DFT results

[DFT-r2SCAN] La3ZnSi3 (Imm2): ρλ product along the least favorable axis = 288 ×10⁻¹⁶ Ω m²
[r2SCAN+rVV10] Sr8Ga2O (C2/m): ρλ product along the least favorable axis = 242 ×10⁻¹⁶ Ω m², current spin polarisation P = -59 %
[r2SCAN+rVV10] AgSn2Bi (R-3m): ρλ product along the least favorable axis = 9.78 ×10⁻¹⁶ Ω m²
[DFT-r2SCAN] Ti2NbGe6 (C222): ρλ product along the least favorable axis = 20.5 ×10⁻¹⁶ Ω m²
[DFT-r2SCAN] AgGa4Al5 (C2/m): ρλ product along the least favorable axis = 10.4 ×10⁻¹⁶ Ω m²
[DFT-r2SCAN] Y3Cu2B2N3 (I4/mmm): ρλ product along the least favorable axis = 52.6 ×10⁻¹⁶ Ω m²
[DFT-r2SCAN] Ti3Sn (I4/mmm): ρλ product along the least favorable axis = 37.6 ×10⁻¹⁶ Ω m²
[DFT-r2SCAN] Ca3LaPt8 (R3m): ρλ product along the least favorable axis = 12.3 ×10⁻¹⁶ Ω m²
[DFT-r2SCAN] Y3MgAgAu2In2 (Amm2): ρλ product along the least favorable axis = 35.6 ×10⁻¹⁶ Ω m²
[DFT-r2SCAN] IrPd3Al4 (P4/mmm): ρλ product along the least favorable axis = 11.2 ×10⁻¹⁶ Ω m²
[DFT-r2SCAN] Ca3AuGa3 (C2/m): ρλ product along the least favorable axis = 30.5 ×10⁻¹⁶ Ω m²
[DFT-r2SCAN] TiMo4Cr (C2/m): ρλ product along the least favorable axis = 11.7 ×10⁻¹⁶ Ω m²
[DFT-r2SCAN] SrAu2Ga (R-3m): ρλ product along the least favorable axis = 49.0 ×10⁻¹⁶ Ω m²
[DFT-r2SCAN] Ca6Mg5Sn (Cmmm): ρλ product along the least favorable axis = 25.1 ×10⁻¹⁶ Ω m²
[DFT-r2SCAN] CrAmS3 (Pnma): ρλ product along the least favorable axis = 92.1 ×10⁻¹⁶ Ω m², current spin polarisation P = 71 %
[DFT-r2SCAN] La2ZnGa (P4/mmm): ρλ product along the least favorable axis = 19.5 ×10⁻¹⁶ Ω m²
[DFT-r2SCAN] FeCo3 (I4/mmm): ρλ product along the least favorable axis = 8.75 ×10⁻¹⁶ Ω m², current spin polarisation P = 52 %
[DFT-r2SCAN] Sc2IrGa2 (P4/mbm): ρλ product along the least favorable axis = 42.2 ×10⁻¹⁶ Ω m²
[DFT-r2SCAN] Hf2FeCu3Al2 (P3m1): ρλ product along the least favorable axis = 82.7 ×10⁻¹⁶ Ω m²
[DFT-r2SCAN] Ta3Nb3Ru2 (Immm): ρλ product along the least favorable axis = 20.4 ×10⁻¹⁶ Ω m²
[DFT-r2SCAN] HfZr2NiIr2Ga3 (Amm2): ρλ product along the least favorable axis = 113 ×10⁻¹⁶ Ω m²
[DFT-r2SCAN] Nb5Au2 (I4/mmm): ρλ product along the least favorable axis = 19.4 ×10⁻¹⁶ Ω m²
[DFT-r2SCAN] Pd3Au4Bi (I4/mmm): ρλ product along the least favorable axis = 16.3 ×10⁻¹⁶ Ω m²
[DFT-r2SCAN] Zr2As (P-62m): ρλ product along the least favorable axis = 31.9 ×10⁻¹⁶ Ω m²